First-principles data

At the DFT (PBEsol) level, a slab cut parallel to the (001) plane of Ni$_2$PtF$_8$ (~8 Å thick, indexed on the ordered crystal's axes, outermost F replaced by Cl) shows a CBM depth below vacuum of 6.09 eV.

At the r2SCAN+rVV10 level, a 2D sheet of monoclinic MnGeCl$_4$ in C2/m, no. 12 (2 layers thick) shows a CBM depth below vacuum of 3.70 eV.

According to DFT-LDA, a (11-20) slab of rhombohedral CdHgSeTe in R3m, no. 160 (8.9 Å thick film) has a CBM depth below vacuum of 4.64 eV.

According to HSE06 hybrid DFT, a (110) slab of orthorhombic CaY$_2$Se$_4$ in Imma, no. 74 (5.8 Å thick film) has a CBM depth below vacuum of 2.94 eV.

According to HISS, the (100) surface of YHOSe in P21/m (5.1 Å film) has a CBM depth below vacuum of 2.30 eV.

At the r2SCAN meta-GGA level, the (010) surface of CdZnSeTe in Cc (8.6 Å film) shows a CBM depth below vacuum of 3.71 eV.

At the HSE06 hybrid DFT level, a (111) slab of cubic Cs$_2$PoAt$_6$ in Fm-3m, no. 225 (6.9 Å thick film) shows a CBM depth below vacuum of 3.90 eV.

At the r2SCAN+D3(BJ) level, a 2D sheet of monoclinic HfZrSe$_2$Te$_2$ in Pm, no. 6 (2 layers thick) (remark: doubtful) shows a CBM depth below vacuum of 4.98 eV.

According to DFT-LDA, a (001) slab of tetragonal barium molybdate (12.6 Å thick film) has a CBM depth below vacuum of 2.90 eV.

At the r2SCAN+D3(BJ)-ATM level, the (010) surface of Bi2SSe2 in Pnma (8.1 Å film) shows a CBM depth below vacuum of 3.89 eV.

At the HLE16 level, a (100) slab of tetragonal RaSr$_2$F$_6$ in I4/mmm, no. 139 (8.4 Å thick film) shows a CBM depth below vacuum of 1.19 eV.

According to DFT (PBEsol), a slab cut parallel to the (010) plane of K$_2$NaGaAs$_2$ (≈7 Å thick, K → Cs substitution at the outermost K sites) has a CBM depth below vacuum of 1.03 eV.

At the rev-vdW-DF2 level, a 2D sheet of monoclinic BiSb$_3$Se$_4$Te$_2$ in Cm, no. 8 (thickness 1 layer) shows a CBM depth below vacuum of 4.93 eV.

At the r2SCAN meta-GGA level, a (010) slab of orthorhombic CdZn$_2$Te$_3$ in Imm2, no. 44 (6.6 Å thick film) shows a CBM depth below vacuum of 3.66 eV.

At the HSE06 hybrid DFT level, a 2D sheet of CuGeO$_3$ (copper germanate) shows a CBM depth below vacuum of 4.61 eV.

According to vdW-DF, a (010) slab of orthorhombic CuGa$_2$AsSe$_2$ in Cmc2$_1$, no. 36 (10.3 Å thick film) has a CBM depth below vacuum of 4.00 eV.

At the HSE06 hybrid DFT level, a (100) slab of tetragonal K$_2$HgSnSe$_4$ in I-42m, no. 121 (12.0 Å thick film) shows a CBM depth below vacuum of 3.56 eV.

According to DFT (PBEsol), a (110) slab of orthorhombic SnGe$_2$ in Imma, no. 74 (d$_{slab}$ = 4.0 Å, hydrogen termination) has a CBM depth below vacuum of 2.84 eV.

At the PBEsol+D3(BJ) level, a (100) slab of monoclinic Sr$_2$ZnPAs in P2$_1$/m, no. 11 (7.0 Å thick film) shows a CBM depth below vacuum of 2.12 eV.

According to DFT (PBEsol), a (100) slab of tetragonal In$_5$AsSb$_4$ in I-4, no. 82 (10.2 Å thick film) (remark: doubtful: the cells may differ in a second way, such as a distortion that only some of them made, so their differences needn't come from the stated change) has a CBM depth below vacuum of 4.02 eV.

According to GAM, a (11-20) slab of rhombohedral AcGaF$_6$ in R-3m, no. 166 (7.1 Å thick film) has a CBM depth below vacuum of 2.82 eV.

According to r2SCAN+SOC, the (010) surface of GaAl2P2Sb in Cm (4.0 Å film) has a CBM depth below vacuum of 3.62 eV.

According to HISS+SOC, a (100) slab of tetragonal PbClI in P4/nmm, no. 129 (11.8 Å thick film) has a CBM depth below vacuum of 4.40 eV.

At the HISS level, a (100) slab of orthorhombic RbAu$_2$AsS$_4$ in I222, no. 23 (9.3 Å thick film) shows a CBM depth below vacuum of 3.85 eV.

According to HSE06 hybrid DFT, a N atom occupying an O lattice site (site 2 of 2) in a sheet of MoO$_2$Cl$_2$ (molybdenum(VI) dichloride dioxide) (doped with 25% nitrogen) has a CBM depth below vacuum of 8.10 eV.

At the HSE06 hybrid DFT level, the (11-20) surface of MgSnO3 in R3c (5.3 Å film) shows a CBM depth below vacuum of 4.41 eV.

According to HISS, a (001) slab of monoclinic NaVF$_4$ in P2$_1$/c, no. 14 (3.7 Å thick film) has a CBM depth below vacuum of 1.85 eV.

At the r2SCAN meta-GGA level, a (010) slab of monoclinic Pb$_4$AsI$_5$ in C2/m, no. 12 (8.9 Å thick film) shows a CBM depth below vacuum of 3.72 eV.

According to r2SCAN+rVV10, a (001) slab of monoclinic CsNaMgO$_2$ in C2/c, no. 15 (9.7 Å thick film) has a CBM depth below vacuum of 1.32 eV.

According to HSE06 hybrid DFT, a (010) slab of monoclinic SrBiO$_2$Br in P2$_1$/m, no. 11 (10.6 Å thick film) has a CBM depth below vacuum of 1.72 eV.

At the optPBE-vdW level, a (110) slab of monoclinic AuAlS$_2$ in P2/c, no. 13 (15.7 Å thick film) shows a CBM depth below vacuum of 5.20 eV.

At the HSE06 hybrid DFT level, a (100) slab of orthorhombic Ca$_2$ZnO$_3$ in Immm, no. 71 (9.7 Å thick film) shows a CBM depth below vacuum of 1.72 eV.